{"formula": "Y3BiO4Br4", "sg": "Pmm2", "xc": "r2SCAN", "magnetic moment [μB per atom]": 0.0}